First-principles data

amorphous InGaZnO<sub>4</sub> cooled from the melt at 270 K/ps, O atom (bonded to 2 In and 1 Ga; 2.56 Å from the defect) at an O vacancy holding two H (charge 0; as two H on metals; the missing O was bonded to 2 In and 2 Ga; nearest metals Ga at 1.8 Å, In at 2.1 Å, Ga at 2.4 Å, In at 2.5 Å and In at 3.6 Å); HSE06 on r2SCAN geometries (remark: such values missed their lab check; a learned potential made the glass); ¹⁷O quadrupolar coupling constant C_Q: 5.44 MHz